First-principles data

G0W0@ωB97X-D3(BJ)//ωB97X-D3(BJ) run on gaseous PbCl4, name: lead tetrachloride (remark: not checked against measurements) finished: binding energy of occupied level 2 counted down from the HOMO, degenerate levels counted once = 12.7 eV, binding energy of occupied level 3 counted down from the HOMO, degenerate levels counted once = 14.1 eV, binding energy of occupied level 4 counted down from the HOMO, degenerate levels counted once = 18.3 eV, binding energy of occupied level 5 counted down from the HOMO, degenerate levels counted once = 25.4 eV, binding energy of occupied level 6 counted down from the HOMO, degenerate levels counted once = 26.3 eV
ωB97M-V/C-PCM//B3LYP-D4 run on aqueous oxalic acid attack breaking the Zr-O bond of Zr(OH)3-OZr(OH)3 (ZrO2 cluster model), 3 further explicit waters, etchant at 1 mol/L, a path on which the metal first binds the new group (remark: this method missed its lab check; the change with temperature is unreliable; the metal has fewer neighbors than in many solids, so may react far more easily than its film; the metal may hold too few waters; ωB97M-V's barriers on metals are below measured ones; forms with a further bridge, which can be much lower, were left out) finished: log₁₀(k_TST/s⁻¹) per bond (80 °C, [etchant] = 1 M) = 3.8
r2SCAN+rVV10 run on clean IrO2(110) surface, etch step SF6(g) → 3 F (each on 1 Ir) + SF3 (on 1 O) (SF6 breaking its S-F bond), 1.20 nm² cell finished: ΔZPE of adsorption before reaction = 0.02 eV
r2SCAN+rVV10 with HSE06 band edges run on Ge4Se3S (space group P-1, #2), Si_S center, an ordered alloy, in the growth that favours it most, with chemical potentials relative to the elements of -1.06 eV for Si and -0.6 eV for S (remark: the defect may not keep this charge in a larger cell; not checked against measurements) finished: energy of formation for net charge +3 with the electron chemical potential at the VBM = 3.14 eV